First-principles data

Q: What does r2SCAN+rVV10 give for Bi2 Pb2 Se5 (P$\bar{3}$m1, No. 164)?
A: The mean phonon frequency (Pb) is 61 cm-1, the mean phonon frequency (Bi) is 71 cm-1 and the mean phonon frequency (Se) is 117 cm-1.

Task: estimate the DFT (r2SCAN) result for CsMgAsO$_4$·6H$_2$O (F$\bar{4}$3m, No. 216) (remark: has imaginary modes).
Answer: most imaginary phonon frequency -62 cm-1 and highest phonon frequency 3361 cm-1

Task: estimate the DFT (r2SCAN) result for V2Fe3Ge2 (R3m).
Answer: energy above hull 86 meV/atom, cohesive energy 4.59 eV/atom and density 7.99 g/cm³

Q: What does r2SCAN+rVV10 give for O8 Pb1 Se2 Tl2 (R$\bar{3}$m, No. 166)?
A: The nearest neighbours (Se–O) is 1.64 Å, the nearest neighbours (Pb–O) is 2.62 Å and the nearest neighbours (Tl–O) is 2.67 Å.

Q: What does r2SCAN+U give for Ag1 Cr1 F6 (P$\bar{1}$, No. 2)?
A: The mean phonon frequency (Ag) is 139 cm-1, the mean phonon frequency (Cr) is 365 cm-1 and the mean phonon frequency (F) is 308 cm-1.

Task: estimate the r2SCAN+U result for In1 O8 Sc1 W2 (P$\bar{3}$m1, No. 164) (remark: has imaginary modes).
Answer: most imaginary phonon frequency -53 cm-1 and highest phonon frequency 1012 cm-1

Task: estimate the DFT (r2SCAN) result for Al1 Ge1 O3 (P$\bar{3}$1m, No. 162) (temperature: 600 K).
Answer: lattice thermal conductivity (a) 20 W/(m K), lattice thermal conductivity (b) 20 W/(m K) and lattice thermal conductivity (c) 13 W/(m K)

Q: What does DFT (r2SCAN) give for Au1 Ce2 O1 P2 (P$\bar{1}$, No. 2) (temperature: 600 K)?
A: The lattice thermal conductivity (a) is 2.1 W/(m K), the lattice thermal conductivity (b) is 1.3 W/(m K) and the lattice thermal conductivity (c) is 1.0 W/(m K).

Task: estimate the DFT (r2SCAN) result for Al2 Ge1 O7 Sr2 (P2$_1$, No. 4) (remark: signs depend on the cell's orientation).
Answer: Pockels coefficient (r61) -0.07 pm/V and Pockels coefficient (r32) 0.02 pm/V

Q: What does DFT (r2SCAN) give for F1 In1 Mo1 O4 (C2/m, No. 12) (remark: without LO-TO splitting)?
A: The highest zone-center phonon frequency is 993 cm⁻¹.

Task: estimate the r2SCAN+rVV10 and r2SCAN result for B1 S4 Sb1 Sn1 (P2$_1$, No. 4) (remark: signs depend on the cell's orientation).
Answer: piezoelectric stress coefficient (e14) 0.01 C/m², piezoelectric stress coefficient (e16) -0.09 C/m², piezoelectric stress coefficient (e21) -0.44 C/m², piezoelectric stress coefficient (e22) 0.09 C/m², piezoelectric stress coefficient (e23) -0.16 C/m² and piezoelectric stress coefficient (e25) 0.29 C/m²

Q: What does DFT (r2SCAN) give for Cu1 O1 Sc1 Te1 (P4/nmm, No. 129)?
A: The isochoric specific heat at 298 K is 0.353 J/(g K).

Task: estimate the r2SCAN+U result for BaFe2(PO4)2 (P1) (at 600 K).
Answer: median free path (heat carriers) 4.7 nm, median speed (heat carriers) 2.6 km/s and median lifetime (heat carriers) 1.9 ps

Q: What does r2SCAN+rVV10 give for Mg5 Se4 Te1 (P3m1, No. 156) (remark: without LO-TO splitting)?
A: The highest zone-center phonon frequency is 335 cm⁻¹.

Task: estimate the DFT (r2SCAN) result for Ca1 La2 O6 Pt1 (P2$_1$/c, No. 14).
Answer: rms displacement at 298 K (Pt, a) 0.056 Å, rms displacement at 298 K (Pt, b) 0.054 Å, rms displacement at 298 K (Pt, c) 0.056 Å, rms displacement at 298 K (O, a) 0.090 Å, rms displacement at 298 K (O, b) 0.089 Å and rms displacement at 298 K (O, c) 0.092 Å

Q: What does HSE06+SOC give for p-type carriers in Ba4 N4 V1 (P$\bar{1}$, No. 2)?
A: The Seebeck coefficient at 900 K (doping 1e+18 per cm³) is 4 μV/K, the Seebeck coefficient at 900 K (doping 1e+19 per cm³) is 39 μV/K, the Seebeck coefficient at 900 K (doping 1e+20 per cm³) is 202 μV/K and the Seebeck coefficient at 900 K (doping 1e+21 per cm³) is 79 μV/K.

Task: estimate the r2SCAN+U result for Ni1 O6 Y2 Zn1 (R$\bar{3}$, No. 148).
Answer: static dielectric constant 27

Q: What does DFT (r2SCAN) give for Ag2 F1 O3 P1 (C2/c, No. 15)?
A: The strongest infrared line is 1081 cm-1, the strongest infrared line's intensity is 644 km/mol, the total infrared intensity is 3159 km/mol and the highest polar longitudinal frequency is 1148 cm-1.

Q: What does HSE06+SOC give for p-type carriers in C1 Cs1 F3 O1 (P2$_1$/c, No. 14) (remark: The holes are so heavy that they may hop rather than move in bands, which the calculation assumes)?
A: The Seebeck coefficient at 300 K (doping 1e+18 per cm³) is 808 μV/K, the Seebeck coefficient at 300 K (doping 1e+19 per cm³) is 610 μV/K, the Seebeck coefficient at 300 K (doping 1e+20 per cm³) is 411 μV/K and the Seebeck coefficient at 300 K (doping 1e+21 per cm³) is 214 μV/K.

Task: estimate the DFT (r2SCAN) result for Ca1 Cl1 H1 O1 (P6$_3$mc, No. 186).
Answer: electronic permittivity 2.77, ionic permittivity 3.94, refractive index 1.66, birefringence 0.019, reflectance below the gap 0.062 and electronic polarisability 5.62 Å³ per formula unit

Q: What does r2SCAN+U give for Ca2 O6 Sn1 V1 (P2$_1$/c, No. 14)?
A: The mean on site force constant (Ca) is 128 N/m, the mean on site force constant (Sn) is 429 N/m, the mean on site force constant (V) is 343 N/m and the mean on site force constant (O) is 190 N/m.

Q: What does DFT (r2SCAN) give for aragonite-type LaBO$_3$ (temperature: 600 K)?
A: The lattice thermal conductivity within one 100 nm grain (a) is 1.9 W/(m K), the lattice thermal conductivity within one 100 nm grain (b) is 2.0 W/(m K) and the lattice thermal conductivity within one 100 nm grain (c) is 2.0 W/(m K).

Task: estimate the HSE06+SOC result for p-type carriers in pyrite-type MgSe$_2$.
Answer: Seebeck coefficient at 900 K (doping 1e+18 per cm³) 741 μV/K, Seebeck coefficient at 900 K (doping 1e+19 per cm³) 543 μV/K, Seebeck coefficient at 900 K (doping 1e+20 per cm³) 345 μV/K and Seebeck coefficient at 900 K (doping 1e+21 per cm³) 151 μV/K

Q: What does HSE06+SOC give for p-type carriers in Bi2 O3 (Pbcn, No. 60)?
A: The Seebeck coefficient at 900 K (doping 1e+18 per cm³) is 750 μV/K, the Seebeck coefficient at 900 K (doping 1e+19 per cm³) is 552 μV/K, the Seebeck coefficient at 900 K (doping 1e+20 per cm³) is 354 μV/K and the Seebeck coefficient at 900 K (doping 1e+21 per cm³) is 161 μV/K.

Q: What does DFT (r2SCAN) give for LaCrS3 (Pnma)?
A: The mean on site force constant (La) is 115 N/m, the mean on site force constant (Cr) is 167 N/m and the mean on site force constant (S) is 121 N/m.

Task: estimate the r2SCAN+U result for As2 Fe1 O6 (C2/m, No. 12).
Answer: calculated band gap 1.9 eV

Q: What does r2SCAN+SOC give for holes in LaPdSbO6 (P312)?
A: The Seebeck coefficient at 300 K (doping 1e+18 per cm³) is 757 μV/K, the Seebeck coefficient at 300 K (doping 1e+19 per cm³) is 559 μV/K, the Seebeck coefficient at 300 K (doping 1e+20 per cm³) is 363 μV/K and the Seebeck coefficient at 300 K (doping 1e+21 per cm³) is 179 μV/K.

Q: What does r2SCAN+SOC give for electrons in the conduction band of CsCl-type TiOs (remark: The undoped crystal's own electrons and holes change the coefficient by 10 μV/K or more up to 10²¹ per cm³ at 300 K, up to 10²¹ at 600 K and up to 10²¹ at 900 K, and the second set's often at heavier doping and lower temperature too. Those values, of which some even have their sign reversed, hang on the overlap, and on giving electrons and holes the same relaxation time. HSE06 gives these bands no gap)?
A: The Seebeck coefficient at 600 K (doping 1e+18 per cm³) is 6 μV/K, the Seebeck coefficient at 600 K (doping 1e+19 per cm³) is 6 μV/K, the Seebeck coefficient at 600 K (doping 1e+20 per cm³) is 6 μV/K and the Seebeck coefficient at 600 K (doping 1e+21 per cm³) is 4 μV/K.

Q: What does r2SCAN+U give for Ca2CoWO6 (P21/c)?
A: The vibrational free energy (50 K) is 63 meV/atom, the vibrational free energy (100 K) is 62 meV/atom, the vibrational free energy (200 K) is 53 meV/atom, the vibrational free energy (298 K) is 36 meV/atom, the vibrational free energy (600 K) is -52 meV/atom and the vibrational free energy (1000 K) is -225 meV/atom.

Q: What does hybrid DFT (HSE06) give for Mn1 O8 Sr6 (Fm$\bar{3}$m, No. 225)?
A: The electronic permittivity is 3.55, the refractive index is 1.88, the birefringence is 0.000, the reflectance below the gap is 0.094 and the electronic polarisability is 27.4 Å³ per formula unit.

Task: estimate the r2SCAN+rVV10 result for BaCa5As4 (C2/m) (remark: has imaginary modes).
Answer: most imaginary phonon frequency -45 cm-1, highest phonon frequency 259 cm-1 and highest longitudinal phonon frequency at gamma 259 cm-1

Q: What does r2SCAN+SOC give for p-type carriers in Cd2 Cu1 Ga1 Se4 (I$\bar{4}$2m, No. 121) (remark: The undoped crystal's own electrons and holes change the coefficient by 10 μV/K or more up to 10¹⁸ per cm³ at 600 K and up to 10¹⁹ at 900 K, and the second set's often at heavier doping and lower temperature too. Those values, of which some even have their sign reversed, hang on the gap, and on giving electrons and holes the same relaxation time. r2SCAN usually makes a gap too narrow. HSE06 gives these bands a gap of 1.29 eV)?
A: The Seebeck coefficient at 300 K (doping 1e+18 per cm³) is 549 μV/K, the Seebeck coefficient at 300 K (doping 1e+19 per cm³) is 355 μV/K, the Seebeck coefficient at 300 K (doping 1e+20 per cm³) is 186 μV/K and the Seebeck coefficient at 300 K (doping 1e+21 per cm³) is 78 μV/K.